Computed values

Ra3NpO6 (space group C2/m) / r²SCAN+U / highest spin moment in any atom-centred sphere: 1.07 μ_B